Simulation summary

## Ba4Zr2HfPbO12 in I4/mmm
DFT-r2SCAN results
energy of mixing from Ba2ZrPbO6 and Ba2ZrHfO6 in the P4/mmm structure: -4.895 meV/atom